DFT results

cubic Cu2YLa [Fm-3m, No. 225], Co atom occupying a Cu lattice site (Co(Cu)), 1 in every 16 substituted
functional: PBEsol
DOS within ~0.4 eV of E_F: 0.859 states/eV per atom

orthorhombic PtFe3Zr8 [C222, No. 21]
functional: PBEsol
DOS within ~0.4 eV of E_F: 1.141 states/eV per atom

Mg5Pd2Cu [Pbam]
functional: PBEsol
DOS within ~0.4 eV of E_F: 0.334 states/eV per atom

cubic MoW2Nb [Fm-3m, No. 225], Ta atom occupying a Nb lattice site (Ta(Nb)), doped with 6.25% tantalum
functional: MS-B86bl
DOS within ~0.4 eV of E_F: 0.518 states/eV per atom

Mg2ZrIr3 [P2/m]
functional: PBEsol
DOS within ~0.4 eV of E_F: 0.314 states/eV per atom

rhombohedral Cu3TiTe3Se [R3m, No. 160], S atom occupying a Te lattice site (S(Te)), 1 in every 12 substituted
functional: r2SCAN
DOS within ~0.4 eV of E_F: 0.619 states/eV per atom

rhombohedral Sn3Si5Ge8 [R3m, No. 160]
functional: BEEF-vdW
DOS within ~0.4 eV of E_F: 0.062 states/eV per atom

monoclinic Al5Pt11 [P2/m, No. 10], neutral Al-site vacancy (V(Al)) (next to 2 Al and 10 Pt), 32 atoms per supercell
functional: HISS
DOS within ~0.4 eV of E_F: 0.349 states/eV per atom

Sc3P2Bi [P63/mmc]
functional: r²SCAN+D3(BJ)+SOC
DOS within ~0.4 eV of E_F: 0.371 states/eV per atom

Zr3InN2 [P63/mmc], neutral Zr-on-In antisite, 36-atom cell
functional: SG4
DOS within ~0.4 eV of E_F: 0.488 states/eV per atom

trigonal Hf8C3N3S2 [P-3m1, No. 164]
functional: mBEEF
DOS within ~0.4 eV of E_F: 0.278 states/eV per atom

AlFe2B2 MAB phase, Mn atom occupying a Fe lattice site (Mn(Fe)), 1 in every 10 substituted
functional: r2SCAN
DOS within ~0.4 eV of E_F: 0.253 states/eV per atom
DOS spin polarization near E_F: 28.86 %
net spin magnetic moment per cell: 14 μ_B
maximum site-projected spin moment: 1.546 μ_B

monoclinic Al2AuPt [P21/c, No. 14]
functional: PBEsol
remark: doubtful: it relaxed to a cell whose proportions differ from the given one's by over 8%
DOS within ~0.4 eV of E_F: 0.235 states/eV per atom

monoclinic ScY3Si6Ge6 [Cm, No. 8]
functional: PBEsol
DOS within ~0.4 eV of E_F: 0.352 states/eV per atom
maximum zone-centre vibrational frequency of the computational cell: 425.4 cm⁻¹
alloy formation enthalpy from the C2/m parent compounds Y2Si3Ge3 and Sc2Si3Ge3: 5.510 meV per atom

monoclinic Ta3ZrC4 [C2/m, No. 12], W atom occupying a Ta lattice site (W(Ta)) (site 1 of 2), doped with 16.7% tungsten
functional: SCAN
DOS within ~0.4 eV of E_F: 0.309 states/eV per atom

monoclinic Ga7Cu5Sc [Cm, No. 8], Zn atom occupying a Ga lattice site (Zn(Ga)) (next to 4 Cu, 9 Ga and 1 Sc), 1 in every 14 substituted
functional: PBEsol
DOS within ~0.4 eV of E_F: 0.261 states/eV per atom